Q: What does r²SCAN give for K2Zr(NH2)6 (space group R-3c)?
A: The elastic constant (C11) is 42.7 GPa, the elastic constant (C12) is 22.2 GPa, the elastic constant (C13) is 11.8 GPa, the elastic constant (C33) is 42.8 GPa, the elastic constant (C44) is 9.6 GPa and the elastic constant (C14) is -0.1 GPa.